Calculated properties

- Mg₃TiNi₂ (Fd3̄m, no. 227): r2SCAN density 4.09 g/cm³, energy above competing phases -27 meV/atom, cohesive energy 3.44 eV/atom, states at Fermi level 0.43 per eV per atom
- AgCuCdSnS₄ (I4̄, no. 82): HSE06 volume 23.1 Å³/atom